Task: estimate the optPBE-vdW result for ZrTi$_{2}$Pd$_{3}$GeSi$_{2}$ (Cm, monoclinic) (remark: doubtful: it includes the strain energy of another functional's geometry).
Answer: alloy formation enthalpy from the Imm2 parent compounds Ti$_{3}$Pd$_{3}$GeSi$_{2}$ and Zr$_{3}$Pd$_{3}$GeSi$_{2}$ 9.669 meV/atom